{"formula": "zircon (ZrSiO4)", "case": "Ga at the Zr position (GaZr), on 1 of 6 sublattice sites", "xc": "r²SCAN", "cell length a [Å]": 6.568, "lattice parameter c [Å]": 6.018, "average bond length at the dopant site (8 nearest neighbors) [Å]": 2.200, "per-atom volume change ΔV/V0 [%]": -1.308}
{"formula": "tetragonal CdZnSi2As4", "sg": "No. 82", "xc": "r²SCAN", "cell length a [Å]": 5.753, "lattice parameter c [Å]": 10.97}